DFT results

Calculations on Na migration by the vacancy mechanism in ScAl in Pm-3m (on Sc's site, paired with a vacancy of Sc, rich limits set by the pure elements or spontaneous vacancies, ignoring other compounds) with optB86b-vdW on r2SCAN geometries (remark: the same calculation in r2SCAN missed its lab check; the whole cell distorts, so it may depend on the cell's size; an upper bound; diffusion in real samples may be far faster) yield an activation energy for diffusion including vacancy formation in the scandium-rich limit of 2.78 eV and an activation energy for diffusion including vacancy formation in the aluminum-rich limit of 1.82 eV.
Calculations on an extra Ge atom in amorphous Ta3N5 (charge +4, mean over cells) with DD-PBE0 on r2SCAN geometries (remark: not checked against measurements; a learned potential made the glass; a lower path may be missing) yield a diffusion barrier for 10 Å of travel starting at the global-minimum site of 4.66 eV.
Calculations on interstitial W in Al4Sb3As in P-43m (an ordered alloy) with HSE06 (remark: a lower state may be missing; this method missed its lab check on levels) yield a ZPL position for hole capture by a center of charge 0 of 0.76 eV, a d_FC (hole capture, initial charge state 0) of 0.11 eV, a mean phonon energy of the q → q + 1 hole-capture transition with q = 0 of 36 meV, a lower-bound Huang-Rhys factor for capture of a hole by the defect with charge 0 of 3.1, a classical activation energy for non-radiative capture of a hole by the defect with charge 0 of 0.93 eV and an E_em (radiative h⁺ capture, initial charge 0) of 0.65 eV.
Calculations on a vacancy on the In sublattice at the P core of the Lomer edge dislocation in indium phosphide in F4̄3m (Burgers vector 1/2⟨110⟩, line along ⟨110⟩, glide plane (001), core structure: 5/7 ring, one defect per 16.7 Å of line) with HSE06 on r2SCAN geometries (remark: not checked against measurements; the crystal between the cell's cores is strongly sheared; a neighbour fills the vacancy at the core or in the bulk) yield a lowest-formation-energy charge state in the dislocation core, E_F at midgap of 1 e, a lowest-formation-energy charge state in the bulk crystal, E_F at midgap of 1 e, a Fermi level above the bulk VBM at which the defect in the bulk changes between charge states +3 and +1 of 0.39 eV and a Fermi level above the bulk VBM at which the defect in the bulk changes between charge states +1 and -3 of 1.08 eV.
With LAK ΔSCF on r2SCAN geometries, we obtain for the O atom (of those within 4 Å) whose 1s level changes most at an O vacancy (charge 0) in non-crystalline In₂O₃ (remark: not checked against measurements; a learned potential made the glass; most sites may ionize in a larger cell; some sites aren't minima in HSE06; some sites include a lasting rearrangement of the glass) a mean O 1s core-level binding-energy shift over 21 sites (relative to the O mean in the defect-free film) of 0.04 eV, an O 1s chemical shift with respect to the average O 1s binding energy in the defect-free film, lowest of 21 sites of -0.33 eV, a highest O 1s core-level shift among 21 sites, relative to the mean O 1s binding energy of the defect-free film of 0.53 eV, a dispersion (1 s.d.) of oxygen 1s core-level shifts among 21 sites of 0.28 eV, an average O 1s chemical shift for oxygen bonded to 3 In (8 sites, relative to the mean oxygen binding energy in the defect-free film) of -0.10 eV and an average O 1s chemical shift for oxygen bonded to 4 In (13 sites, relative to the mean oxygen binding energy in the defect-free film) of 0.13 eV.
With HSE06, we obtain for Ga on As's site near the interface of Al2O3 on cation-terminated In0.5Ga0.5As(001) (0.7 Å into the In0.5Ga0.5As from interface 2, the lower cation-terminated (001) face of In0.5Ga0.5As against Al2O3, at a site bonded to 2 Ga + 2 In) (remark: one site in one model; one charge is only metastable; includes a wider rearrangement of the stack; not converged with the cell's size; its depth differs with its charge; this method missed its lab check; includes rebonding) an ε_vert(-1→0) − E_VBM(In₀.₅Ga₀.₅As) of 0.13 eV, an E_relax after vertical transition (-1 → 0) of 0.94 eV and a configuration coordinate displacement ΔQ for the 0/-1 transition of 34.3 amu^½ Å.
Calculations on an α-In₂Se₃-type monolayer of AlInSeTe₂ with Te-Al-Se-In-Te stacking from the bottom (relaxed from a polar start, fourfold metal below and sixfold above) with HSE06 on r2SCAN+rVV10 geometries (remark: not checked against measurements) yield an OOP 2D polarization (positive when pointing up) of -10.14 pC/m and an electrostatic potential offset of the upper vacuum from the lower vacuum of -1.145 V.
Calculations on S on Si's site next to Se on Si's site in diamond cubic Si in Fd-3m (net spin 1 μB at charge +1 and 0 μB at charge 0) with DD-r2SCAN (remark: depends on the cell's size; such values missed their lab check) yield a Franck–Condon energy E_FC in final charge state +1, from the ground-state geometry of initial charge state 0 of 0.02 eV, a dimensionless Huang–Rhys coupling constant S for the defect relaxing in charge state +1 from its charge 0 geometry of 0.69, an effective phonon energy ħΩ in charge state +1, along the +1/0 configuration coordinate of 23 meV, a Franck–Condon energy E_FC in final charge state 0, from the ground-state geometry of initial charge state +1 of 0.01 eV, a dimensionless Huang–Rhys coupling constant S for the defect relaxing in charge state 0 from its charge +1 geometry of 0.67 and an effective phonon energy ħΩ in charge state 0, along the +1/0 configuration coordinate of 22 meV.